Calculated properties

| Formula | Symmetry | Method | Result |
|---|---|---|---|
| tetragonal Fr2MnH5 | I4mm | r²SCAN shifted to the HSE06 gap | refractive index at 589 nm (across c) 1.79; refractive index at 589 nm (along c) 1.76 |
| K2Bi2SnS6 | C2/m | r²SCAN shifted to the HSE06 gap with spin–orbit coupling | refractive index at 589 nm (perpendicular to the ab plane) 2.71; refractive index at 589 nm (along b) 3.30; refractive index at 589 nm (along a) 3.31 |
| Fe$_{5}$Sb(PO$_{4}$)$_{6}$ | P1, triclinic | r²SCAN+U shifted to the HSE06 gap | refractive index at 589 nm (at 60° from c) 1.82; refractive index at 589 nm (at 55° from b) 1.82; refractive index at 589 nm (at 26° from a) 1.84 |
| C$_{6}$H$_{14}$Cl$_{2}$CuN$_{6}$O$_{4}$ | P2$_{1}$/c, monoclinic | r²SCAN+rVV10 shifted to the HSE06 gap | refractive index at 589 nm (at 28° from c) 1.60; refractive index at 589 nm (along b) 1.72; refractive index at 589 nm (at 35° from a) 1.73 |
| Cs$_{2}$PbAt$_{2}$Cl$_{2}$ | I4/mmm, tetragonal | r²SCAN shifted to the HSE06 gap with spin–orbit coupling | refractive index at 589 nm (across c) 2.07; refractive index at 589 nm (along c) 2.69 |
| LiMnP2S6 | C2 | r²SCAN+rVV10 shifted to the HSE06 gap | refractive index at 589 nm (nearly perpendicular to the ab plane) 2.54; refractive index at 589 nm (along b) 3.06; refractive index at 589 nm (at 3° from a) 3.38 |
| CsK$_{2}$Mn(PO$_{4}$)$_{2}$ | C2/m, monoclinic | r²SCAN+U shifted to the HSE06 gap | refractive index at 589 nm (at 29° from a) 1.66; refractive index at 589 nm (at 31° from c) 1.83; refractive index at 589 nm (nearly perpendicular to the ac plane) 1.83 |
| RaCo(SO$_{4}$)$_{2}$ | P$\bar{1}$, triclinic | r²SCAN+U shifted to the HSE06 gap | refractive index at 589 nm (at 27° from a) 1.64; refractive index at 589 nm (at 42° from b) 1.65; refractive index at 589 nm (at 26° from c) 1.67 |
| Ag$_{2}$SiTe$_{3}$ | Cc, monoclinic | r²SCAN+rVV10 shifted to the HSE06 gap | refractive index at 589 nm (at 12° from c) 3.36; refractive index at 589 nm (along b) 3.36; refractive index at 589 nm (at 28° from a) 3.62 |
| C$_{24}$H$_{24}$Cu$_{2}$N$_{6}$O$_{12}$ | P$\bar{1}$, triclinic | r²SCAN+rVV10 shifted to the HSE06 gap | refractive index at 589 nm (at 28° from a) 1.51; refractive index at 589 nm (at 43° from c) 1.88; refractive index at 589 nm (at 28° from b) 1.98 |
| SrCuSbOSe2 | P21/m | r²SCAN shifted to the HSE06 gap | refractive index at 589 nm (at 42° from c) 2.55; refractive index at 589 nm (at 18° from a) 4.13; refractive index at 589 nm (along b) 4.32 |
| RbSmMo2O8 | Pbcn | r²SCAN shifted to the HSE06 gap | refractive index at 589 nm (along a) 1.96; refractive index at 589 nm (along b) 1.96; refractive index at 589 nm (along c) 1.95 |
| FrAl$_{2}$F$_{7}$ | P2/m, monoclinic | r²SCAN shifted to the HSE06 gap | refractive index at 589 nm (at 47° from a) 1.42; refractive index at 589 nm (at 32° from c) 1.43; refractive index at 589 nm (along b) 1.44 |
| CsAlP2Se4S3 | C2 | r²SCAN+rVV10 shifted to the HSE06 gap | refractive index at 589 nm (at 21° from c) 2.30; refractive index at 589 nm (along b) 2.49; refractive index at 589 nm (at 13° from a) 2.54 |
| AgTaBr$_{6}$ | C2/m, monoclinic | r²SCAN+rVV10 shifted to the HSE06 gap | refractive index at 589 nm (along b) 2.50; refractive index at 589 nm (at 48° from c) 2.51; refractive index at 589 nm (at 29° from a) 2.57 |
| PbMoO$_{3}$(SeO$_{3}$) | P$\bar{1}$, triclinic | r²SCAN shifted to the HSE06 gap | refractive index at 589 nm (at 34° from c) 2.21; refractive index at 589 nm (at 51° from a) 2.31; refractive index at 589 nm (at 24° from b) 2.37 |
| YSb$_{3}$Te$_{6}$ | P2$_{1}$/m, monoclinic | r²SCAN+rVV10 shifted to the HSE06 gap | refractive index at 589 nm (along b) 4.82; refractive index at 589 nm (at 31° from a) 4.86; refractive index at 589 nm (at 12° from c) 5.31 |
| AgNi(SO$_{4}$)$_{2}$ | P$\bar{1}$, triclinic | r²SCAN+U shifted to the HSE06 gap | refractive index at 589 nm (at 48° from a) 1.05; refractive index at 589 nm (at 37° from b) 1.96; refractive index at 589 nm (at 46° from c) 1.78 |
| reznitskyite (CaMgVO$_{4}$F) | - | r²SCAN shifted to the HSE06 gap | refractive index at 589 nm (nearly perpendicular to the bc plane) 1.87; refractive index at 589 nm (at 10° from c) 1.87; refractive index at 589 nm (along b) 1.92 |
| KCaPSe$_{4}$ | P2$_{1}$/m, monoclinic | r²SCAN+rVV10 shifted to the HSE06 gap | refractive index at 589 nm (at 35° from c) 2.30; refractive index at 589 nm (along b) 2.41; refractive index at 589 nm (at 17° from a) 2.42 |
| Cs$_{2}$V$_{4}$O$_{9}$ | I$\bar{4}$2d, tetragonal | r²SCAN+U shifted to the HSE06 gap | refractive index at 589 nm (across c) 1.86; refractive index at 589 nm (along c) 2.00 |
| Ra2US4 | Pbam | r²SCAN+rVV10 shifted to the HSE06 gap | refractive index at 589 nm (along a) 2.23; refractive index at 589 nm (along b) 2.22; refractive index at 589 nm (along c) 2.34 |
| Cs$_{2}$HfBi$_{2}$ | Ibam, orthorhombic | r²SCAN shifted to the HSE06 gap with spin–orbit coupling | refractive index at 589 nm (along a) 2.86; refractive index at 589 nm (along b) 2.74; refractive index at 589 nm (along c) 2.45 |
| Mg$_{2}$(BO$_{3}$)F | Pnma, orthorhombic | r²SCAN shifted to the HSE06 gap | refractive index at 589 nm (along a) 1.59; refractive index at 589 nm (along b) 1.55; refractive index at 589 nm (along c) 1.59 |
| MnSbS$_{2}$Cl | C2/m, monoclinic | r²SCAN shifted to the HSE06 gap | refractive index at 589 nm (at 29° from c) 2.62; refractive index at 589 nm (at 30° from a) 3.11; refractive index at 589 nm (at 3° from b) 3.13 |
| CaAg2SnS4 | I-42m | r²SCAN+rVV10 shifted to the HSE06 gap | refractive index at 589 nm (across c) 2.64; refractive index at 589 nm (along c) 2.70 |
| Ba$_{2}$VBr$_{6}$ | P2$_{1}$/c, monoclinic | r²SCAN+U+rVV10 shifted to the HSE06 gap | refractive index at 589 nm (at 23° from a) 1.89; refractive index at 589 nm (along b) 1.91; refractive index at 589 nm (at 56° from c) 1.91 |
| CrF$_{5}$ (chromium(V) fluoride) | C2/c, monoclinic | r²SCAN+U+rVV10 shifted to the HSE06 gap | refractive index at 589 nm (at 42° from c) 1.81; refractive index at 589 nm (along b) 2.09; refractive index at 589 nm (at 22° from a) 2.13 |
| Li$_{2}$CePuS$_{4}$ | P2/m, monoclinic | r²SCAN shifted to the HSE06 gap | refractive index at 589 nm (perpendicular to the bc plane) 2.52; refractive index at 589 nm (along c) 2.99; refractive index at 589 nm (along b) 3.58 |
| La$_{5}$Si$_{3}$N$_{9}$ | Cmce, orthorhombic | r²SCAN shifted to the HSE06 gap | refractive index at 589 nm (along a) 2.61; refractive index at 589 nm (along b) 2.69; refractive index at 589 nm (along c) 2.62 |
| RbPdPS$_{4}$ | I4/mcm, tetragonal | r²SCAN+rVV10 shifted to the HSE06 gap | refractive index at 589 nm (across c) 2.00; refractive index at 589 nm (along c) 2.57 |
| KAg$_{5}$S$_{3}$ | P$\bar{6}$2c, hexagonal | r²SCAN shifted to the HSE06 gap | refractive index at 589 nm (across c) 2.94; refractive index at 589 nm (along c) 3.02 |